First-principles data

Within GGA-PBE, monoclinic SrCsI2Cl (Pm) (remark: doubtful: the cell and its end members may not have kept one structure) is found to have a ΔE_mix vs. P1 CsSrCl3 and P1 CsSrI3 of -2.612 meV per atom.